Calculated properties

When ordered In0.8Ga0.2P(100) [I-4m2, #119] (film 6.1 angstroms in thickness) is calculated with HSEsol, the electron affinity is 4.57 eV.

When InBaLiCl6(11-20) [P312, #149] (film 6.6 angstroms in thickness) is calculated with BEEF-vdW, the electron affinity is 4.34 eV.